First-principles data

crystal	theory	remark	log10 of the rate constant of the forward reaction in s⁻¹ at 200 °C	log10 of the rate constant of the forward reaction in s⁻¹ at 300 °C	log10 of the rate constant of the forward reaction in s⁻¹ at 400 °C	log10 of the reverse rate coefficient in s⁻¹ per surface site at 300 °C, for unit coverages of the reacting species	common logarithm of the reaction probability per molecule striking the surface from the gas at 300 °C
C2H4* → 2 CH2* on the Ru/Si-terminated (110) surface of CsCl-type RuSi	harmonic transition-state theory on optB88-vdW//rev-vdW-DF2	the same calculation in rev-vdW-DF2 missed its lab check on barriers	-7.8	-4.2	-1.7	5.9	-13.1